With RPBE, we obtain for Mo5 cluster on Co(0001) (lowest-energy isomer identified, without surface reaction) (remark: the same calculation in r2SCAN+rVV10 missed its lab check; rests on an intact structure that is metastable against reacting with the surface) a binding energy per atom against isolated adatoms (positive if bound) of 0.90 eV, an energy to detach one atom as an isolated adatom of 0.87 eV, an energy per atom relative to the bulk metal of 1.34 eV, a binding energy per atom against free atoms (positive if bound) of 4.31 eV and an energy to split into adsorbed clusters of 3 and 2 atoms of 1.11 eV.
With r²SCAN + Boltzmann transport with a constant mean free path, we obtain for ZrNiAl-type RuHfP (at the r2SCAN equilibrium geometry) (remark: this method missed its lab check; a component's sign depends on the scattering that is assumed; so anisotropic that a polycrystal's value can lie far from the mean) an ordinary weak-field Hall coefficient at 295 K (negative if electron-like) (field along a) of 0.847 ×10⁻¹⁰ m³/C, an ordinary weak-field Hall coefficient at 295 K (negative if electron-like) (field along c) of 21.1 ×10⁻¹⁰ m³/C and an ordinary weak-field Hall coefficient at 295 K (negative if electron-like) (averaged over directions) of 7.58 ×10⁻¹⁰ m³/C.
Calculations on the etch step (*N)2(*NH)HfF + H2O(g) → (*N)2HfF(OH)···*NH2 (H2O adding across the Hf-N back bond (to *NH); Hf in place of the reacting Si atom; the site also has a dative bond to *NH) on (0001) surface of β-Si₃N₄ terminated by NH₂ (6.0 nm⁻²) and NH (6.0 nm⁻²) (simulation cell of 1.50 nm²) with RPBE//r²SCAN+rVV10 (remark: not checked against measurements) yield an adsorption energy before reaction (negative if bound) of -0.01 eV and a reaction energy (from the separated reactants to the product) of -0.33 eV.
With HSE06 on r²SCAN geometries, we obtain for an In atom (neighbours O at 2.08, 2.11, 2.17, 2.21, 2.28 and 2.47 Å; nearest metal Zn at 3.15 Å; 5.01 Å from the defect) at an O vacancy (charge +1; the missing O was bonded to 3 Ga; nearest metals Ga at 1.7 Å, Ga at 2.0 Å, Ga at 2.1 Å, Ga at 2.8 Å and Ga at 3.4 Å) in amorphous phase of In-Ga-Zn-O with 1:4:1 cation stoichiometry (remark: not checked against measurements; a learned potential made the glass; this method's Ga and In couplings were 30 to 70% too small in two measured radicals; the isotropic part lacks core polarization; this form is never the stable one in HSE06) an isotropic ¹¹⁵In hyperfine coupling of 157 MHz, a principal ¹¹⁵In hyperfine value (smallest in size) of 154 MHz, a principal ¹¹⁵In hyperfine value (middle in size) of 154 MHz and a principal ¹¹⁵In hyperfine value (largest in size) of 163 MHz.
With scalar-relativistic MP2, we obtain for an isolated neutral Al–Tl atom pair (head-on impact, CM-frame energies, lowest electronic state obtained) (remark: not checked against measurements) a distance of closest approach (at 300 eV) of 0.823 Å.
Calculations on thermal ALD of MoSi2 on Si-terminated tetragonal MoSi2(112) from MoI4, then SiH4 (doses: 10 Pa for 2 s then 100 Pa for 10 s, with 5 s purges) with a mean-field microkinetic model on r²SCAN+rVV10//rev-vdW-DF2 (worse than guessing on published processes) (remark: this model missed its lab check; growth from the precursor alone may be false; saturation is unsure, as dense layers rebuild the surface; a dose's limit may be the assumed depth at some temperatures) yield a lowest temperature of the ALD window (scanned from 50 to 400 °C) of 250 °C and a highest temperature of the ALD window (scanned from 50 to 400 °C) of 400 °C.
With ωB97X-D3(BJ), we obtain for vapor-phase SiCl₂ insertion into a bond of HfF₄ producing Hf(SiCl₂F)F₃ a Hirshfeld charge on the Hf in the product of 0.81 e and a Hirshfeld charge on the Si in the product of 0.28 e.
Calculations on the O–P complex (Oᵢ–P_Si) in α-quartz SiO₂ [P3₂21] (charge -1, atom: P with 5 O at 1.58 to 1.69 Å and 1 Si at 2.61 Å, part of the defect) with r²SCAN ΔSCF (remark: such values missed their lab check, which had only other elements) yield a core-level P 2p binding-energy shift (relative to P on Si's site at charge +1) of -3.41 eV, an initial-state part of the P 2p shift (relative to P on Si's site at charge +1) of -3.07 eV and a final-state (screening) part of the P 2p shift (relative to P on Si's site at charge +1) of -0.34 eV.
Calculations on an O atom (bonded to 2 Ga and 2 Zn at 1.89 to 2.12 Å) in amorphous Ga-Zn oxide (Ga:Zn = 1:2) (defect-free, quenched sample 1) with r²SCAN (remark: such values missed their lab check; a learned potential made the glass) yield a quadrupole coupling C_Q of ¹⁷O of 1.15 MHz and a field-gradient asymmetry η of 0.81.
Calculations on the gas-phase reaction NH3 + Si(OH)3(Si(OH)3) → SiH(OH)3 + Si(OH)3(NH2) (second reactant: a molecular model of an oxygen vacancy, which is an Si-Si bond; surface modeled: silica) with r²SCAN-D4//ωB97X-D3(BJ) (remark: not checked against measurements; another of the model's groups binds in the highest saddle, which may lie too low; one step's saddle wasn't found in DFT) yield a transition-state enthalpy at 298 K (relative to the separated reactants, singlet path, step 1 of 2) of 78.0 kJ/mol.
Calculations on LuCu5 [F-43m] (r2SCAN structure) with r²SCAN + spin-orbit coupling + Boltzmann transport with a constant mean free path (remark: not checked against measurements) yield a transverse orbital magnetoresistance Δρ/ρ (averaged over three axes, with field times mean free path at 100 T nm) of 4.0 %, a transverse orbital magnetoresistance Δρ/ρ (averaged over three axes, with field times mean free path at 1000 T nm) of 73 %, a longitudinal orbital magnetoresistance Δρ/ρ (averaged over three axes, with field times mean free path at 100 T nm) of 1.6 % and a longitudinal orbital magnetoresistance Δρ/ρ (averaged over three axes, with field times mean free path at 1000 T nm) of 28 %.
With ωB97X-D3(BJ), we obtain for gaseous Zr(MeCp)⁺ (triplet, cation of: (methylcyclopentadienyl)zirconium) a zero-point energy of 3.057 eV.
Calculations on the ionizing collision of an electron with a free HfCl₃(OSiH₃) molecule producing HfCl₂(OSiH₃) + Cl⁺ + 2e with ωB97M-V//ωB97X-D3(BJ) (remark: not checked against measurements) yield a thermochemical threshold energy at 0 K of 18.28 eV.
With binary-encounter-Bethe (BEB) theory on Hartree-Fock orbitals with an ωB97M-V threshold, we obtain for gaseous MgH(OMe) (name: hydrido(methoxo)magnesium) (remark: not checked against measurements) a total electron-impact ionization cross section at 70 eV of 8.57 Å², a total electron-impact ionization cross section at 100 eV of 8.15 Å², a total electron-impact ionization cross section at 200 eV of 6.30 Å², a total electron-impact ionization cross section at 500 eV of 3.64 Å² and a total electron-impact ionization cross section at 1000 eV of 2.19 Å².
With PBE0-D3(BJ)/SMD//B3LYP-D4, we obtain for the aqueous cleavage of the Si-O bond of Si(OH)3-OB(OH)3⁻ (a cluster model of borosilicate glass) by HF2⁻ (3 further explicit waters, etchant at 1 mol/L, associative path) (remark: this method missed its lab check; continuum solvation is poor at so high a charge) a Gibbs energy of the reactant complex relative to the separated reactants (25 °C) of 3.7 kJ/mol, a Gibbs energy of the first transition state relative to the separated reactants (Si-F forms, 25 °C) of 60.3 kJ/mol, a Gibbs energy of the intermediate relative to the separated reactants (adduct, 25 °C) of 50.9 kJ/mol, a Gibbs energy of the second transition state relative to the separated reactants (Si-O breaks and 2 H transfers, 25 °C) of 58.4 kJ/mol and a Gibbs energy of the product complex relative to the separated reactants (25 °C) of 3.3 kJ/mol.
Calculations on Sr₂GeN₂ [Cmce] (r²SCAN geometry, a < b < c setting) with GGA-PBEsol (remark: its Fermi surface is small, so slight doping could change this greatly) yield a ballistic conductance per area (across the (111) plane) of 0.0303 ×10¹⁵ S/m².
Calculations on the aqueous conversion of [Bi(C3H4N2)(OH)(H2O)4]²⁺ (pentagonal pyramidal, singlet, ligand bound by 1 ring N, protonated at ring N) to [Bi(C3H4N2)(OH)(H2O)5]²⁺ (pentagonal bipyramidal, singlet, ligand bound by 1 ring N, protonated at ring N) (balanced by liquid water; ligand, in any protonation state: pyrazole) with LC-ωPBE-D3(BJ)/SMD//B3LYP-D4 with no outer waters (remark: not checked against measurements) yield a standard Gibbs energy change at 25 °C of 6.8 kJ/mol.
With ωB97M-V/SMD//B3LYP-D4, we obtain for the second intermediate in the aqueous cleavage of the Si-O bond of SiF3-OPO(OH)2 (a cluster model of phosphosilicate glass) by F⁻ (3 further explicit waters, etchant at 1 mol/L, associative path; at this point: adduct) a Si-O Wiberg bond order (bond to the leaving group) of 0.61, an intrinsic atomic orbital charge on the central Si of 2.02 e and an intrinsic atomic orbital charge on the leaving O of -0.98 e.
Calculations on H⁻ production by DEA to gas-phase RhH(CO) with Rh(CO) as the neutral fragment with ωB97M-V//ωB97X-D3(BJ) (remark: not checked against measurements) yield a thermochemical threshold energy at 0 K of 1.88 eV.
Calculations on In-site-doped InAs (F-43m) with 2.8×10²⁰ Zn atoms per cm³ (1.56% of that sublattice) (periodically arranged neutral impurities, cell dimensions from r2SCAN+rVV10 for the undoped crystal, no spin-orbit interaction) with r²SCAN (remark: not checked against measurements) yield a band velocity relative to the undoped band's (corrected for the array's band folding, at the Fermi surface) of 0.99, a spectral weight kept by the unfolded band (at the Fermi surface) of 98 %, a share of the band on Zn (at the Fermi surface) of 0.9 % and a share of the band on the replaced atom before doping (at the Fermi surface) of 0.4 %.
With GGA-PBEsol, we obtain for wurtzite AlN doped with Sc (50% of all cation sites), with the dopants restricted to alternating c-planes (relaxed lattice, Al₂₄Sc₂₄N₄₈ simulation cell, single ferroelectric domain) (remark: functionals disagree widely) a piezoelectric constant d33 of 32.3 pm/V and a piezoelectric constant d33,f of a clamped film (along c) of 12.96 pm/V.
With r²SCAN, we obtain for a Si dangling bond (backed by two Ge and one Si) with added CH3 near the interface of HfO2/SiO2 on Si0.75Ge0.25(001) strained to Si (0.6 Å into the Si0.75Ge0.25 from interface 4, the lower (001) face of Si0.75Ge0.25 against SiO2) (remark: one site in one model; the site was built around H, so may be tight; a lower structure may be missing; not checked against measurements) a passivation reaction energy (negative if exothermic) exchanging atoms with graphite and H2 molecules (Fermi level at mid-gap of Si0.75Ge0.25) of -1.03 eV and a passivation reaction energy (negative if exothermic) from CH4, releasing 1/2 H2 (Fermi level at mid-gap of Si0.75Ge0.25) of 0.21 eV.
Calculations on the Σ77 (8-23)[11-2] symmetric tilt grain boundary in CsCl-type RuAl with r²SCAN + Landauer transport (remark: this method missed its lab check on pure metals' clean boundaries) yield a specific resistance of 0.853 fΩ m², a mean electron reflection probability of 53.2 % and a Landauer conductance per area of 0.6235 ×10¹⁵ S/m².
Calculations on an isolated neutral Ar–As atom pair (lowest-energy state found, μ > 0 for As(δ+) polarity) with scalar-relativistic r²SCAN yield a dipole moment (1.8 Å apart) of -3.44 D, a dipole moment (2 Å apart) of -2.97 D, a dipole moment (2.2 Å apart) of -2.47 D, a dipole moment (2.4 Å apart) of -1.68 D, a dipole moment (2.6 Å apart) of -1.18 D and a dipole moment (2.8 Å apart) of -0.80 D.
With rev-vdW-DF2//r²SCAN+rVV10, we obtain for the reaction [C2H3O2]* + Ru(PhEt)(Et-chd) → [C2H3O2]Ru(PhEt)* + Et-chd (Ru(PhEt)(Et-chd) = (1-ethyl-1,4-cyclohexadiene)(ethylbenzene)ruthenium) at a full inhibitor layer of acetic acid (bound by AcOH → C2H3O2* + ½ H2; 7.6 per nm²) on clean Ru(0001) surface (A = 1.57 nm² per cell) (remark: not checked against measurements; a higher saddle may lie on the way; from a constrained structure, not a true saddle) a transition-state energy (relative to the separated reactants) of 3.13 eV and an activation barrier (from the adsorbed state) of 3.58 eV.
Calculations on the O–N complex (Oᵢ–Nᵢ) in 4H-SiC (4H polytype, charge 0, spin 1/2, about Cs symmetry, nucleus: C with 1 N at 1.35 Å, 1 O at 1.36 Å and 2 Si at 1.89 Å, 1.35 Å from the atom with the most spin) with HSE (remark: this charge is never the stable one) yield an isotropic ¹³C hyperfine coupling a of -12.4 MHz, an axial ¹³C hyperfine coupling b (A∥ = a + 2b) of 21.9 MHz, a net spin on the atom (in its Voronoi cell) of 0.165 electrons, a net s spin on the atom (in its PAW sphere) of 0.002 electrons and a net p spin on the atom (in its PAW sphere) of 0.095 electrons.
Calculations on Ru₂MgSc₃ [P4/mmm] with PBEsol + Boltzmann transport (remark: the same calculation in r2SCAN missed its lab check) yield an electron mean free path at 295 K, as ρλ over the phonon-limited resistivity (along a) of 9.54 nm, an electron mean free path at 295 K, as ρλ over the phonon-limited resistivity (along c) of 10.1 nm, a current-weighted electron mean free path at 295 K (along a) of 10.7 nm and a current-weighted electron mean free path at 295 K (along c) of 11.0 nm.
Calculations on a Zn atom (bonded to 4 O at 1.89 to 2.07 Å) in amorphous phase of In-Ga-Zn-O with 5:1:6 cation stoichiometry (defect-free, melt-quenched sample 2) with LAK on r²SCAN geometries (remark: such values missed their lab check; a learned potential made the glass) yield a quadrupole coupling C_Q of ⁶⁷Zn of 34.9 MHz.
With PBEsol + Boltzmann transport with a constant relaxation time, we obtain for LuAl [Pbcm] (r2SCAN structure, axes c < a < b) (remark: the same calculation in r2SCAN missed its lab check on Hall coefficients for a constant mean free path; the mean Hall coefficient's sign depends on the scattering that is assumed) an ordinary weak-field Hall coefficient at 295 K (negative if electron-like) (field along a) of 0.898 ×10⁻¹⁰ m³/C, an ordinary weak-field Hall coefficient at 295 K (negative if electron-like) (field along b) of -1.58 ×10⁻¹⁰ m³/C, an ordinary weak-field Hall coefficient at 295 K (negative if electron-like) (field along c) of 0.803 ×10⁻¹⁰ m³/C and an ordinary weak-field Hall coefficient at 295 K (negative if electron-like) (averaged over directions) of 0.041 ×10⁻¹⁰ m³/C.
With r²SCAN, we obtain for O_i in a-In-Ga-Zn-O (In:Ga:Zn = 1:1:4) (defect of charge -1, oxygen–zinc bonds 2.01, 2.02 and 2.04 Å long) (remark: a learned potential made the glass; a lower form of another sort isn't counted) a Bader charge of that O of -0.95 e.
With r²SCAN + a Boltzmann size-effect model, we obtain for Rh [Fm3̄m] (grain-boundary-free, perfectly rough surfaces (p = 0), orientationally averaged) a thin-film resistivity at 295 K (5 nm thick) of 7.61 μΩ cm, a thin-film resistivity at 295 K (10 nm thick) of 6.05 μΩ cm, a thin-film resistivity at 295 K (20 nm thick) of 5.24 μΩ cm and a thin-film resistivity at 295 K (50 nm thick) of 4.77 μΩ cm.
With r²SCAN, we obtain for an O atom (bonded to 1 In, 1 Ga and 2 Zn; 3.47 Å from the defect) at an O vacancy (charge 0; the missing O was bonded to 2 In, 1 Ga and 1 Zn; nearest metals In at 2.1 Å, Zn at 2.2 Å, In at 2.3 Å, Ga at 2.4 Å and Zn at 3.3 Å) in glassy InGaZnO₄ (remark: such values missed their lab check; a learned potential made the glass) a quadrupole coupling C_Q of ¹⁷O of -2.41 MHz and a field-gradient asymmetry η of 0.36.